Calculated properties

Q: What does r²SCAN give for the terbium chromium carbide Tb₂Cr₂C₃ [C2/m, #12]?
A: The max. spin moment in a sphere (excl. 4f moments) is 0.77 μB.